ωB97X-D3(BJ) gives the transition state of the gas-phase reaction MoO2Br2 + B(OH)(OSiH3)2 → MoO2(OB(OSiH3)2)Br + HBr (singlet path; second reactant: a molecular model of boron's hydroxyl; surface modeled: silica) (remark: another of the model's groups binds in the highest saddle, which may lie too low) a r(H–Br) for the bond being formed of 1.61 Å and a Mayer bond order of the incipient H···Br bond of 0.61.
r2SCAN+rVV10 gives a Pt atom (bonded to 6 C, and to Ru of the surface) of intact adsorbed Pt(MeCp)Me3 on adsorbate-free Ru(0001) (coverage 0.99 per nm²) (remark: partly dissociated, with a bond stretched by over 18%; at best metastable, as a reacted form is lower) a minimum Pt–C bond length of 2.10 Å, a maximum Pt–C bond length of 2.35 Å, a Pt–Ru bond length to the surface of 2.90 Å and a Δz above the uppermost heavy atom of the adsorbate-free surface of 2.6 Å.
PBEsol gives Pbca-phase ZrO₂:La (La on 6.25% of cation sites) with compensating vacancies on 1.56% and further uncompensated vacancies on 1.56% of O sites (stress-free, one quasi-random Zr30La2O62 cell) (remark: not checked against measurements) a min(apc, bpc, cpc) of 5.042 Å, an intermediate pseudocubic lattice constant of 5.110 Å and a largest pseudocubic lattice parameter of 5.271 Å.
scalar-relativistic PBE0 gives the Ge–As pair (neutral atoms, isolated) (lowest electronic state found, relative to the separate atoms) (remark: not checked against measurements) an E_int at R = 1.2 Å of 42.94 eV, an E_int at R = 1.3 Å of 26.71 eV, an E_int at R = 1.4 Å of 15.98 eV, an E_int at R = 1.5 Å of 8.838 eV, an E_int at R = 1.6 Å of 4.115 eV and an E_int at R = 1.8 Å of -0.847 eV.
PBEsol (partly with r2SCAN force constants) + T-matrix and Boltzmann transport gives Hf on Al's site in zinc-blende AlAs (space group F-43m) (charge +1, no free-carrier scattering, 1e20 defects/cm³) (remark: the same calculation in r2SCAN missed its lab check on dopants that give free carriers; the defect's scattering is probably a little low) a lattice thermal conductivity at 300 K with a boundary scattering length of 20 nm of 5.78 W/m·K, a lattice thermal conductivity at 300 K with a boundary scattering length of 100 nm of 10.6 W/m·K and a lattice thermal conductivity at 300 K with a boundary scattering length of 1000 nm of 15.9 W/m·K.
HSE06 predicts that polar orthorhombic (Pca21) ZrO₂ with Fe on 6.25% of the cation sites and compensating vacancies on 1.56% of the O sites (stress-free, one quasi-random Zr30Fe2O63 cell, single domain, axis 1 the long one and 3 along the polarization as counted from fluorite) (remark: not checked against measurements) has a piezoelectric stress constant e33 of -1.15 C/m², a piezoelectric stress constant e31 of -1.92 C/m², a piezoelectric stress constant e32 of -1.74 C/m², a piezoelectric stress constant e15 of -0.29 C/m² and a piezoelectric stress constant e24 of 0.73 C/m².
HSE06 on r2SCAN geometries gives an In atom (neighbours O at 2.05, 2.07, 2.14, 2.15 and 2.27 Å; nearest metal Ga at 3.04 Å; 5.32 Å from the defect) at an O vacancy (charge +1; the missing O was bonded to 2 In and 1 Ga; nearest metals In at 1.9 Å, In at 2.0 Å, Ga at 2.6 Å, Ga at 2.7 Å and In at 3.5 Å) in am-InGaZnO₄ (remark: not checked against measurements; a learned potential made the glass; this method's Ga and In couplings were 30 to 70% too small in two measured radicals; the isotropic part lacks core polarization) an isotropic hyperfine interaction with the indium-115 nucleus of 103 MHz, a principal ¹¹⁵In hyperfine coupling constant of least magnitude of 99.0 MHz, a principal ¹¹⁵In hyperfine coupling constant of intermediate magnitude of 99.0 MHz and a principal value of A(¹¹⁵In) with the largest magnitude of 111 MHz.
harmonic transition-state theory on RPBE//rev-vdW-DF2 gives the reaction CN* → C* + N* on Cu(111) (remark: the surface itself rearranges) a log10 kf(200 °C) in s⁻¹ of -34.4, a log10 kf(300 °C) in s⁻¹ of -26.4 and a log10 kf(400 °C) in s⁻¹ of -20.8.